Simulation summary

At the DFT-LDA level, InPd₅As [P4/mmm] shows a DOS near E_F (about ±0.2 eV) of 0.150 states/eV per atom.
According to DFT-LDA, face-centered cubic Tl (+4.5% shear strain between [001] and [110]) has a DOS near E_F (about ±0.2 eV) of 0.515 states/eV per atom, a mean Fermi velocity ⟨v_F⟩ of 11.88 10⁵ m/s, a strain energy per atom of 1.255 meV per atom and a shear component of the stress tensor of 0.300 GPa.
According to BLYP, VB₂ [P6/mmm] (on the lattice of TiB2) has a DOS near E_F (about ±0.2 eV) of 0.613 states/eV per atom and a mean Fermi velocity ⟨v_F⟩ of 3.722 10⁵ m/s.
At the DFT-LDA level, As [Pm3̄m] (remark: doubtful) shows a DOS near E_F (about ±0.2 eV) of 0.396 states/eV per atom.
According to GGA-PBEsol, tetragonal Fe₂BaAs₂ [I4/mmm] (+3% biaxial strain in the (001) plane) has a DOS near E_F (about ±0.2 eV) of 0.506 states/eV per atom, a strain energy per atom of 13.53 meV per atom and an average in-plane normal stress (+ tensile, − compressive) of 3.967 GPa.
According to GGA-PBEsol, Sn₂SbI [P6̄m2] has a DOS near E_F (about ±0.2 eV) of 0.175 states/eV per atom, a mean Fermi velocity ⟨v_F⟩ of 6.443 10⁵ m/s, a Hill-averaged Poisson ratio of 0.299, a polycrystalline longitudinal sound velocity of 3.024 km/s, an aggregate shear-wave velocity V_S of 1.618 km/s and a Debye temperature Θ_D from the average sound velocity of 168.2 K.
According to SCAN, MnTiSr₂O₆ [P4/mmm] (+1.6% biaxial strain in the (001) plane) (remark: not the ground state; doubtful) has a DOS near E_F (about ±0.2 eV) of 0.026 states/eV per atom and a spin polarisation near the Fermi level of -30.65 %.
At the rev-vdW-DF2 level, Co2Al5 [C2/m] (+2.4% biaxial strain in the (100) plane, other dimensions held) shows a DOS near E_F (about ±0.2 eV) of 0.437 states/eV per atom.